DFT results

At the HSE12s level, a rhombohedral AlZn2Ba(11-20) slab (R-3m) (4.4-Å-thick slab) (remark: doubtful: it includes the strain energy of another functional's geometry) shows a γ_surf of 0.6 J/m². According to DFT-r2SCAN, an orthorhombic Au2RbAsS4(100) slab (I222) (9.3-Å-thick slab) has an electron affinity of 4.1 eV.